Calculated properties

BaCaSn2O6 [Pmn21], neutral O vacancy (site 2 of 4), 40-atom cell, from the pure elements by AM05 (remark: doubtful: it includes the strain energy of another functional's geometry) -> formation energy 3.95 eV
SnCa2S4 [Ama2], neutral tin antisite on the calcium site (SnCa) (5-fold site), 28-atom supercell, elemental reference states by HSE06 hybrid DFT -> formation energy 3.95 eV
ZnTi3N [Pm-3m], neutral titanium antisite on the zinc site (TiZn), 35-atom supercell, elemental reference states by r2SCAN meta-GGA -> formation energy 0.89 eV
PbSr3Te4 [Pmmm], neutral hydrogen interstitial defect (H_{i}), 32-atom supercell, elemental reference states by r2SCAN+rVV10 (remark: doubtful: it includes the strain energy of another functional's geometry) -> formation energy 1.70 eV